Simulation summary

Ag2TeCl6 (space group #148), R3 order with 67% unlike pairs by HSE06+D3(BJ) -> calculated band gap 3.47 eV
Mg2SeS (space group Pmc21) by DSH -> calculated band gap 4.83 eV
CsSnH (cesium tin hydride) (space group #11) by DFT-PBEsol -> calculated band gap 0.51 eV
LaFeNb2O7Br (space group #123) by PBEsol+SOC -> calculated band gap 0.00 eV
Ga3AlPSb3 (space group Pmm2) by DFT-HSE06 -> calculated band gap 0.78 eV
Na2ZnSnCl6 (space group R3) by DFT-HSE06 -> calculated band gap 3.67 eV
Ti8Co3Ag (space group P4/mmm) by DFT-HSE06 -> calculated band gap 0.00 eV
TiSn2PtSe8 (titanium tin platinum selenide) (space group #8) by SCAN+rVV10 -> calculated band gap 0.00 eV
Bi2RuTiO6 (bismuth ruthenium titanium oxide) (space group #12), at 16 GPa by WC -> calculated band gap 0.00 eV
RuW3C2N2 (space group #156) by AM05 -> calculated band gap 0.00 eV
Co2Pt3Pd2 (space group C2/m), spins alternating (010) planes by WC -> calculated band gap 0.00 eV
Sn3S2Te4 (space group #156), +3% uniaxial strain along [11-20] by vdW-DF-C09 -> calculated band gap 0.00 eV